Calculated properties

1. Ca₂Sn₄Se₅S in Cmmm: HSE E_mix (ref. CaSn₂S₃ and CaSn₂Se₃, both I4/mmm) -0.674 meV/atom